DFT results

Within HSE06@PBE, WMoTe₄ (tungsten molybdenum telluride) in P6̄m2, no. 187 (at p = 4.5 GPa) is found to have a theoretical energy band gap of 0.8 eV. TaNbC2 in P-6 was studied in PET-OMat-S (machine-learned potential), where its volume per atom equals 12 Å3/atom. GaAlPSb in P3m1, no. 156 was studied in PBE, where its E_form equals -0.3 eV per atom. Within PBE, Tl2Al2SO3 in R-3m is found to have a theoretical energy band gap of 1.6 eV.